DFT results

Q: What does HISS give for Pb₃Ru₄Mn [No. 139] (+1.6% biaxial strain in the (001) plane, other dimensions held)?
A: The density of states within about 0.4 eV of the Fermi level is 0.323 states/eV per atom and the largest spin moment on one atom is 4.495 μB.

Q: What does MACE-MPA-0 (machine-learned potential) give for MoWMg₂ [No. 99]?
A: The shear modulus (Hill average) is 42.87 GPa, the Young's modulus (Hill average) is 112.3 GPa, the elastic constant C11 is 201.6 GPa, the elastic constant C12 is 85.21 GPa, the elastic constant C13 is 60.65 GPa and the elastic constant C33 is 114.9 GPa.